1. Mg₂CdS₃ (Cc), on the lattice of Mg2ZnS3: r²SCAN+D3(BJ) calculated energy band gap 3.50 eV